Computed values

## orthorhombic Ti<sub>5</sub>CN<sub>4</sub>(0 1 0) surface [Immm], 8.5 Å thick film
PBE results
D(E) averaged from about 0.2 eV below to about 0.2 eV above E<sub>F</sub>: 0.375 states/eV per atom

## 2H-tantalum disulfide, sheet, 2-layer
PBE+D3(BJ) results
energy of cleavage: 0.55 J/m2

## InGaPAs [R3m]
PBE results
unit-cell parameter a: 4.140 Å
lattice constant c: 20.27 Å

## beta-germanium nitride [P6<sub>3</sub>/m], point defect Sb<sub>Ge</sub>, 1 out of 12
PBE+D3(BJ) results
remark: doubtful: it includes the strain energy of another functional's geometry
substitution energy E<sub>sub</sub>: 3.79 eV

## hexagonal WTaSe<sub>4</sub> [P-6m2], point defect As<sub>Se</sub> (next to 3 W), 1 out of 16
PBE+D3(BJ) results
remark: doubtful
D(E) averaged from about 0.4 eV below to about 0.4 eV above E<sub>F</sub>: 0.489 states/eV per atom

## Ga8TeSSe6 [Cm]
PBE0@PBE results
computed bandgap energy: 2.19 eV

## ReMoSe<sub>2</sub>S<sub>2</sub>, sheet
PBEsol results
D(E) averaged from about 0.4 eV below to about 0.4 eV above E<sub>F</sub>: 0.393 states/eV per atom
mixing enthalpy ΔH<sub>mix</sub> with respect to MoReS<sub>4</sub> and MoReSe<sub>4</sub> in the same 2D structure: -2.696 meV/atom

## hexagonal ZrHfN<sub>2</sub> [P-6m2], point defect V<sub>Hf</sub><sup>×</sup>, 36-atom cell, μ<sub>i</sub> = μ<sub>i</sub>(pure element)
revPBE results
remark: doubtful: it includes the strain energy of another functional's geometry
formation energy: 3.32 eV

## Sc2TiSiO7 [Cm], neutral Sc vacancy, 33-atom cell
PBEsol results
remark: doubtful
net spin magnetization integrated over the cell: 1 μB

## CuPt-ordered Ga<sub>2</sub>PAs(11-20) surface [R3m], 7.8 Å thick film
HSE06@PBE results
computed minimum direct band gap: 2.315 eV
experimental value: GaP0.5As0.5 (alloy, F-43m): smallest direct gap = 2.04 eV (polycrystal, 1e+17 carriers per cm³, 300 K, electroreflectance)

## hcp hafnium(10-10) surface [P6<sub>3</sub>/mmc], 16.4 Å thick film
rev-vdW-DF2 results
WF: 4.13 eV
experimental value: Hf (P63/mmc): work function = 3.6 eV (thermionic)

## rhombohedral NbSbF(11-20) surface [R3m], 6.1 Å thick film
PBEsol results
avg. NN distance r<sub>NN</sub>: 2.296 Å
slab thickness between the outermost nuclei: 5.074 Å
separation of the closest pair of atoms: 2.055 Å

## orthorhombic InSc<sub>5</sub>N<sub>6</sub> [Cmmm]
PBE results
unit-cell parameter a: 4.552 Å
lattice constant b: 13.67 Å
lattice constant c: 4.551 Å

## orthorhombic CoB<sub>4</sub> (cobalt tetraboride) [Pnnm], (0 1 0) facet, 10.6 Å thick film
revPBE results
WF: 5.37 eV

## zincblende aluminum nitride(1 1 0) surface, 10.9 Å thick film
SCAN results
ionization potential: 5.81 eV
experimental value: AlN (P63mc): ionisation energy = 9.5 eV (air-exposed epitaxial film, unchanged after sputter and anneal, synchrotron ARUPS)

## tetragonal Pd<sub>2</sub>LaSi<sub>2</sub> [I4/mmm], at a (001) biaxial strain of +1.5%
rSCAN results
D(E) averaged from about 0.4 eV below to about 0.4 eV above E<sub>F</sub>: 0.486 states/eV per atom

## monoclinic SiO<sub>2</sub> (silica) [C2], point defect F<sub>O</sub> (site 3 of 5), 1 out of 16
SevenNet-l3i5 (machine-learned potential) results
substitution energy E<sub>sub</sub>: 2.22 eV

## GaAlAs2 [P3m1], Sn substituting for Al, under -0.8% of biaxial strain in the (0001) plane, 1 in 9
r2SCAN results
remark: doubtful: it includes the strain energy of another functional's geometry
substitution energy E<sub>sub</sub>: 2.19 eV

## CaF2-type cobalt disilicide(3 1 1) surface, 4.8 Å thick film
PET-OMat-S (machine-learned potential) results
γ<sub>surf</sub>: 1.85 J/m2

## 3R-calcium disilicide, point defect Ge<sub>Si</sub>, -1.2% (0001) epitaxial strain, dopant fraction 1/32
PBEsol results
unit-cell parameter a: 3.764 Å
lattice constant c: 15.75 Å
average distance from the impurity site to the 3 nearest atoms: 2.435 Å
ΔV/V (per-atom volumes): 0.030 %

## AgCu2Cl3 [I-4m2], (100) surface, 3.8 Å film
PBEsol results
EA: 3.72 eV

## 2H-tin disulfide [P-3m1], sheet, 3-layer
HSE06@PBE results
ionization potential: 7.23 eV
experimental value: SnS2 (P-3m1): ionisation energy = 6.44 eV (single crystal, 300 K, slight surface contamination, possible band bending, XPS)

## LiCuS2 [Pnnm], (100) surface, 5.8 Å film
MACE-MPA-0 (machine-learned potential) results
γ<sub>surf</sub>: 0.17 J/m2

## trigonal TiTlKF<sub>6</sub> [P3m1]
PBE results
remark: doubtful
electron effective mass m*: 8.31 mₑ